We ran r2SCAN on rhombohedral AgPdLaMg (#160) and found that its average volume per atom is 22.9 Å³/atom.